Calculated properties

binary-encounter-Bethe (BEB) theory on Hartree-Fock orbitals with an ωB97M-V threshold run on gaseous GaOF, name: fluorooxogallium (remark: not checked against measurements) finished: total electron-impact ionization cross section at 12 eV = 0.197 Å², total electron-impact ionization cross section at 15 eV = 0.742 Å², total electron-impact ionization cross section at 20 eV = 1.67 Å², total electron-impact ionization cross section at 30 eV = 3.19 Å², total electron-impact ionization cross section at 50 eV = 4.71 Å², total electron-impact ionization cross section at 70 eV = 5.29 Å²
binary-encounter-Bethe (BEB) theory on Hartree-Fock orbitals with an ωB97M-V threshold run on gaseous WHCl5, name: pentachlorohydridotungsten (remark: not checked against measurements; Hartree-Fock's electronic state may differ from DFT's) finished: total electron-impact ionization cross section at 12 eV = 0.175 Å², total electron-impact ionization cross section at 15 eV = 1.76 Å², total electron-impact ionization cross section at 20 eV = 6.36 Å², total electron-impact ionization cross section at 30 eV = 12.8 Å², total electron-impact ionization cross section at 50 eV = 18.0 Å², total electron-impact ionization cross section at 70 eV = 19.0 Å²
binary-encounter-Bethe (BEB) theory on Hartree-Fock orbitals with an ωB97M-V threshold run on gaseous WO2(OH)2, name: dihydroxodioxotungsten (remark: not checked against measurements; Hartree-Fock's electronic state may differ from DFT's) finished: total electron-impact ionization cross section at 12 eV = 0.0461 Å², total electron-impact ionization cross section at 15 eV = 0.375 Å², total electron-impact ionization cross section at 20 eV = 1.96 Å², total electron-impact ionization cross section at 30 eV = 4.97 Å², total electron-impact ionization cross section at 50 eV = 7.96 Å², total electron-impact ionization cross section at 70 eV = 9.09 Å²
binary-encounter-Bethe (BEB) theory on Hartree-Fock orbitals with an ωB97M-V threshold run on gaseous TiCl2(OMe)2, name: dichlorodimethoxotitanium (remark: not checked against measurements; Hartree-Fock's electronic state may differ from DFT's) finished: total electron-impact ionization cross section at 12 eV = 0.149 Å², total electron-impact ionization cross section at 15 eV = 1.58 Å², total electron-impact ionization cross section at 20 eV = 5.15 Å², total electron-impact ionization cross section at 30 eV = 10.7 Å², total electron-impact ionization cross section at 50 eV = 15.6 Å², total electron-impact ionization cross section at 70 eV = 16.9 Å²
binary-encounter-Bethe (BEB) theory on Hartree-Fock orbitals with an ωB97M-V threshold run on gaseous GaH2(OMe), name: dihydrido(methoxo)gallium (remark: not checked against measurements) finished: total electron-impact ionization cross section at 12 eV = 0.371 Å², total electron-impact ionization cross section at 15 eV = 1.21 Å², total electron-impact ionization cross section at 20 eV = 2.93 Å², total electron-impact ionization cross section at 30 eV = 5.48 Å², total electron-impact ionization cross section at 50 eV = 7.70 Å², total electron-impact ionization cross section at 70 eV = 8.29 Å²
binary-encounter-Bethe (BEB) theory on Hartree-Fock orbitals with an ωB97M-V threshold run on gaseous AlF2I, name: difluoroiodoaluminium (remark: not checked against measurements) finished: total electron-impact ionization cross section at 12 eV = 0.407 Å², total electron-impact ionization cross section at 15 eV = 1.56 Å², total electron-impact ionization cross section at 20 eV = 3.35 Å², total electron-impact ionization cross section at 30 eV = 6.06 Å², total electron-impact ionization cross section at 50 eV = 8.14 Å², total electron-impact ionization cross section at 70 eV = 8.57 Å²
binary-encounter-Bethe (BEB) theory on Hartree-Fock orbitals with an ωB97M-V threshold run on gaseous TiBr4, name: titanium tetrabromide (remark: not checked against measurements; Hartree-Fock's electronic state may differ from DFT's) finished: total electron-impact ionization cross section at 12 eV = 0.599 Å², total electron-impact ionization cross section at 15 eV = 3.17 Å², total electron-impact ionization cross section at 20 eV = 8.09 Å², total electron-impact ionization cross section at 30 eV = 13.7 Å², total electron-impact ionization cross section at 50 eV = 17.7 Å², total electron-impact ionization cross section at 70 eV = 18.0 Å²
binary-encounter-Bethe (BEB) theory on Hartree-Fock orbitals with an ωB97M-V threshold run on gaseous ZnMe(OH), name: hydroxo(methyl)zinc (remark: not checked against measurements) finished: total electron-impact ionization cross section at 12 eV = 0.145 Å², total electron-impact ionization cross section at 15 eV = 0.775 Å², total electron-impact ionization cross section at 20 eV = 2.31 Å², total electron-impact ionization cross section at 30 eV = 4.61 Å², total electron-impact ionization cross section at 50 eV = 6.73 Å², total electron-impact ionization cross section at 70 eV = 7.38 Å²
binary-encounter-Bethe (BEB) theory on Hartree-Fock orbitals with an ωB97M-V threshold run on gaseous Si(CF3)F, name: fluoro(trifluoromethyl)silicon (remark: not checked against measurements) finished: total electron-impact ionization cross section at 12 eV = 0.229 Å², total electron-impact ionization cross section at 15 eV = 0.609 Å², total electron-impact ionization cross section at 20 eV = 1.41 Å², total electron-impact ionization cross section at 30 eV = 3.69 Å², total electron-impact ionization cross section at 50 eV = 6.25 Å², total electron-impact ionization cross section at 70 eV = 7.31 Å²
binary-encounter-Bethe (BEB) theory on Hartree-Fock orbitals with an ωB97M-V threshold run on gaseous AlO2, name: aluminium dioxide (remark: not checked against measurements) finished: total electron-impact ionization cross section at 12 eV = 0.144 Å², total electron-impact ionization cross section at 15 eV = 0.739 Å², total electron-impact ionization cross section at 20 eV = 1.86 Å², total electron-impact ionization cross section at 30 eV = 3.52 Å², total electron-impact ionization cross section at 50 eV = 5.00 Å², total electron-impact ionization cross section at 70 eV = 5.45 Å²
binary-encounter-Bethe (BEB) theory on Hartree-Fock orbitals with an ωB97M-V threshold run on gaseous SiF3(hfac), name: trifluoro(hexafluoroacetylacetonato)silane (remark: not checked against measurements) finished: total electron-impact ionization cross section at 12 eV = 0.0786 Å², total electron-impact ionization cross section at 15 eV = 0.399 Å², total electron-impact ionization cross section at 20 eV = 1.55 Å², total electron-impact ionization cross section at 30 eV = 6.90 Å², total electron-impact ionization cross section at 50 eV = 13.8 Å², total electron-impact ionization cross section at 70 eV = 17.0 Å²
binary-encounter-Bethe (BEB) theory on Hartree-Fock orbitals with an ωB97M-V threshold run on gaseous MoO2Cl2(AsH3), name: (arsine)dichlorodioxomolybdenum (remark: not checked against measurements; Hartree-Fock's electronic state may differ from DFT's) finished: total electron-impact ionization cross section at 12 eV = 0.240 Å², total electron-impact ionization cross section at 15 eV = 1.31 Å², total electron-impact ionization cross section at 20 eV = 4.99 Å², total electron-impact ionization cross section at 30 eV = 10.3 Å², total electron-impact ionization cross section at 50 eV = 14.9 Å², total electron-impact ionization cross section at 70 eV = 16.1 Å²
binary-encounter-Bethe (BEB) theory on Hartree-Fock orbitals with an ωB97M-V threshold run on gaseous i-C4H10, name: isobutane (remark: not checked against measurements) finished: total electron-impact ionization cross section at 12 eV = 0.0639 Å², total electron-impact ionization cross section at 15 eV = 0.877 Å², total electron-impact ionization cross section at 20 eV = 3.35 Å², total electron-impact ionization cross section at 30 eV = 7.14 Å², total electron-impact ionization cross section at 50 eV = 10.4 Å², total electron-impact ionization cross section at 70 eV = 11.1 Å²
binary-encounter-Bethe (BEB) theory on Hartree-Fock orbitals with an ωB97M-V threshold run on gaseous AsOCl, name: chlorooxoarsenic (remark: not checked against measurements) finished: total electron-impact ionization cross section at 12 eV = 0.108 Å², total electron-impact ionization cross section at 15 eV = 0.801 Å², total electron-impact ionization cross section at 20 eV = 2.53 Å², total electron-impact ionization cross section at 30 eV = 4.97 Å², total electron-impact ionization cross section at 50 eV = 7.04 Å², total electron-impact ionization cross section at 70 eV = 7.53 Å²
binary-encounter-Bethe (BEB) theory on Hartree-Fock orbitals with an ωB97M-V threshold run on gaseous LaCl3(NH3), name: amminetrichlorolanthanum (remark: not checked against measurements; Hartree-Fock's electronic state may differ from DFT's) finished: total electron-impact ionization cross section at 12 eV = 0.478 Å², total electron-impact ionization cross section at 15 eV = 3.25 Å², total electron-impact ionization cross section at 20 eV = 7.45 Å², total electron-impact ionization cross section at 30 eV = 12.7 Å², total electron-impact ionization cross section at 50 eV = 16.9 Å², total electron-impact ionization cross section at 70 eV = 17.6 Å²
binary-encounter-Bethe (BEB) theory on Hartree-Fock orbitals with an ωB97M-V threshold run on gaseous PbF2, name: lead difluoride (remark: not checked against measurements; too low, as an outer core shell is left out) finished: total electron-impact ionization cross section at 12 eV = 0.0260 Å², total electron-impact ionization cross section at 15 eV = 0.262 Å², total electron-impact ionization cross section at 20 eV = 1.24 Å², total electron-impact ionization cross section at 30 eV = 2.94 Å², total electron-impact ionization cross section at 50 eV = 4.53 Å², total electron-impact ionization cross section at 70 eV = 5.11 Å²
binary-encounter-Bethe (BEB) theory on Hartree-Fock orbitals with an ωB97M-V threshold run on gaseous Mg(OAc)2, name: bis(acetato)magnesium (remark: not checked against measurements) finished: total electron-impact ionization cross section at 12 eV = 0.0662 Å², total electron-impact ionization cross section at 15 eV = 0.750 Å², total electron-impact ionization cross section at 20 eV = 3.38 Å², total electron-impact ionization cross section at 30 eV = 8.34 Å², total electron-impact ionization cross section at 50 eV = 13.2 Å², total electron-impact ionization cross section at 70 eV = 14.8 Å²
binary-encounter-Bethe (BEB) theory on Hartree-Fock orbitals with an ωB97M-V threshold run on gaseous BiCl3, name: bismuth trichloride (remark: not checked against measurements) finished: total electron-impact ionization cross section at 12 eV = 0.153 Å², total electron-impact ionization cross section at 15 eV = 1.76 Å², total electron-impact ionization cross section at 20 eV = 5.25 Å², total electron-impact ionization cross section at 30 eV = 9.57 Å², total electron-impact ionization cross section at 50 eV = 12.8 Å², total electron-impact ionization cross section at 70 eV = 13.3 Å²
binary-encounter-Bethe (BEB) theory on Hartree-Fock orbitals with an ωB97M-V threshold run on gaseous SiS, name: silicon monosulfide (remark: not checked against measurements) finished: total electron-impact ionization cross section at 12 eV = 0.790 Å², total electron-impact ionization cross section at 15 eV = 2.25 Å², total electron-impact ionization cross section at 20 eV = 4.25 Å², total electron-impact ionization cross section at 30 eV = 6.39 Å², total electron-impact ionization cross section at 50 eV = 7.53 Å², total electron-impact ionization cross section at 70 eV = 7.38 Å²
binary-encounter-Bethe (BEB) theory on Hartree-Fock orbitals with an ωB97M-V threshold run on gaseous InH2F, name: fluorodihydridoindium (remark: not checked against measurements) finished: total electron-impact ionization cross section at 12 eV = 0.0641 Å², total electron-impact ionization cross section at 15 eV = 0.486 Å², total electron-impact ionization cross section at 20 eV = 1.57 Å², total electron-impact ionization cross section at 30 eV = 3.13 Å², total electron-impact ionization cross section at 50 eV = 4.77 Å², total electron-impact ionization cross section at 70 eV = 5.33 Å²
binary-encounter-Bethe (BEB) theory on Hartree-Fock orbitals with an ωB97M-V threshold run on gaseous NMe, name: methylnitrogen (remark: not checked against measurements) finished: total electron-impact ionization cross section at 12 eV = 0.0936 Å², total electron-impact ionization cross section at 15 eV = 0.413 Å², total electron-impact ionization cross section at 20 eV = 1.28 Å², total electron-impact ionization cross section at 30 eV = 2.78 Å², total electron-impact ionization cross section at 50 eV = 4.15 Å², total electron-impact ionization cross section at 70 eV = 4.51 Å²
binary-encounter-Bethe (BEB) theory on Hartree-Fock orbitals with an ωB97M-V threshold run on gaseous MoF4(OH), name: tetrafluoro(hydroxo)molybdenum (remark: not checked against measurements; Hartree-Fock's electronic state may differ from DFT's) finished: total electron-impact ionization cross section at 12 eV = 0.0584 Å², total electron-impact ionization cross section at 15 eV = 0.159 Å², total electron-impact ionization cross section at 20 eV = 0.770 Å², total electron-impact ionization cross section at 30 eV = 3.38 Å², total electron-impact ionization cross section at 50 eV = 6.38 Å², total electron-impact ionization cross section at 70 eV = 7.77 Å²
binary-encounter-Bethe (BEB) theory on Hartree-Fock orbitals with an ωB97M-V threshold run on gaseous ScCl3(PH3), name: trichloro(phosphine)scandium (remark: not checked against measurements; Hartree-Fock's electronic state may differ from DFT's) finished: total electron-impact ionization cross section at 12 eV = 0.112 Å², total electron-impact ionization cross section at 15 eV = 2.16 Å², total electron-impact ionization cross section at 20 eV = 6.46 Å², total electron-impact ionization cross section at 30 eV = 11.9 Å², total electron-impact ionization cross section at 50 eV = 16.0 Å², total electron-impact ionization cross section at 70 eV = 16.7 Å²
binary-encounter-Bethe (BEB) theory on Hartree-Fock orbitals with an ωB97M-V threshold run on gaseous RuO2, name: ruthenium dioxide (remark: not checked against measurements; its ionization threshold is unsure; Hartree-Fock's electronic state may differ from DFT's) finished: total electron-impact ionization cross section at 12 eV = 0.123 Å², total electron-impact ionization cross section at 15 eV = 0.669 Å², total electron-impact ionization cross section at 20 eV = 2.09 Å², total electron-impact ionization cross section at 30 eV = 4.29 Å², total electron-impact ionization cross section at 50 eV = 6.31 Å², total electron-impact ionization cross section at 70 eV = 6.99 Å²
binary-encounter-Bethe (BEB) theory on Hartree-Fock orbitals with an ωB97M-V threshold run on gaseous WO2Br2, name: dibromodioxotungsten (remark: not checked against measurements; Hartree-Fock's electronic state may differ from DFT's) finished: total electron-impact ionization cross section at 12 eV = 0.0612 Å², total electron-impact ionization cross section at 15 eV = 1.10 Å², total electron-impact ionization cross section at 20 eV = 4.08 Å², total electron-impact ionization cross section at 30 eV = 8.28 Å², total electron-impact ionization cross section at 50 eV = 11.8 Å², total electron-impact ionization cross section at 70 eV = 12.7 Å²
binary-encounter-Bethe (BEB) theory on Hartree-Fock orbitals with an ωB97M-V threshold run on gaseous CF2ClI, name: chlorodifluoroiodomethane (remark: not checked against measurements) finished: total electron-impact ionization cross section at 12 eV = 0.503 Å², total electron-impact ionization cross section at 15 eV = 1.74 Å², total electron-impact ionization cross section at 20 eV = 3.90 Å², total electron-impact ionization cross section at 30 eV = 7.11 Å², total electron-impact ionization cross section at 50 eV = 9.90 Å², total electron-impact ionization cross section at 70 eV = 10.6 Å²
binary-encounter-Bethe (BEB) theory on Hartree-Fock orbitals with an ωB97M-V threshold run on gaseous SnF4(thf), name: tetrafluoro(tetrahydrofuran)tin (remark: not checked against measurements) finished: total electron-impact ionization cross section at 12 eV = 0.0359 Å², total electron-impact ionization cross section at 15 eV = 0.359 Å², total electron-impact ionization cross section at 20 eV = 2.58 Å², total electron-impact ionization cross section at 30 eV = 7.91 Å², total electron-impact ionization cross section at 50 eV = 13.5 Å², total electron-impact ionization cross section at 70 eV = 15.6 Å²
binary-encounter-Bethe (BEB) theory on Hartree-Fock orbitals with an ωB97M-V threshold run on gaseous HfCl4(NH3), name: amminetetrachlorohafnium (remark: not checked against measurements; Hartree-Fock's electronic state may differ from DFT's) finished: total electron-impact ionization cross section at 12 eV = 0.211 Å², total electron-impact ionization cross section at 15 eV = 2.14 Å², total electron-impact ionization cross section at 20 eV = 6.72 Å², total electron-impact ionization cross section at 30 eV = 12.8 Å², total electron-impact ionization cross section at 50 eV = 17.6 Å², total electron-impact ionization cross section at 70 eV = 18.6 Å²
binary-encounter-Bethe (BEB) theory on Hartree-Fock orbitals with an ωB97M-V threshold run on gaseous SbO2F, name: fluorodioxoantimony (remark: not checked against measurements) finished: total electron-impact ionization cross section at 12 eV = 0.00230 Å², total electron-impact ionization cross section at 15 eV = 0.271 Å², total electron-impact ionization cross section at 20 eV = 1.44 Å², total electron-impact ionization cross section at 30 eV = 3.60 Å², total electron-impact ionization cross section at 50 eV = 5.74 Å², total electron-impact ionization cross section at 70 eV = 6.53 Å²
binary-encounter-Bethe (BEB) theory on Hartree-Fock orbitals with an ωB97M-V threshold run on gaseous CoHF2, name: difluorohydridocobalt (remark: not checked against measurements; Hartree-Fock's electronic state may differ from DFT's) finished: total electron-impact ionization cross section at 12 eV = 0.0107 Å², total electron-impact ionization cross section at 15 eV = 0.0605 Å², total electron-impact ionization cross section at 20 eV = 0.665 Å², total electron-impact ionization cross section at 30 eV = 2.18 Å², total electron-impact ionization cross section at 50 eV = 3.85 Å², total electron-impact ionization cross section at 70 eV = 4.61 Å²
binary-encounter-Bethe (BEB) theory on Hartree-Fock orbitals with an ωB97M-V threshold run on gaseous RhCl(OH), name: chloro(hydroxo)rhodium (remark: not checked against measurements; Hartree-Fock's electronic state may differ from DFT's) finished: total electron-impact ionization cross section at 12 eV = 0.362 Å², total electron-impact ionization cross section at 15 eV = 1.41 Å², total electron-impact ionization cross section at 20 eV = 3.48 Å², total electron-impact ionization cross section at 30 eV = 6.42 Å², total electron-impact ionization cross section at 50 eV = 8.96 Å², total electron-impact ionization cross section at 70 eV = 9.62 Å²
binary-encounter-Bethe (BEB) theory on Hartree-Fock orbitals with an ωB97M-V threshold run on gaseous HONO, name: nitrous acid (remark: not checked against measurements) finished: total electron-impact ionization cross section at 12 eV = 0.0245 Å², total electron-impact ionization cross section at 15 eV = 0.217 Å², total electron-impact ionization cross section at 20 eV = 0.759 Å², total electron-impact ionization cross section at 30 eV = 2.08 Å², total electron-impact ionization cross section at 50 eV = 3.55 Å², total electron-impact ionization cross section at 70 eV = 4.15 Å²